Computed values

When Rb2Cu2SeTe (P-6m2, No. 187) is calculated with HSEsol, the calculated smallest direct gap is 0.718 eV.

When MgTlAsCl6 (P312, No. 149) is calculated with DFT (PBEsol), the bulk modulus is 21 GPa.

We ran HSE06 hybrid DFT on Mg6SeTe5 (R3, No. 146) (remark: doubtful: it includes the strain energy of another functional's geometry) and found that its formation energy is -1.1 eV/atom.

When TaWTiRu intermetallic (F-43m, No. 216) is calculated with DFT-LDA, the bulk modulus is 261 GPa.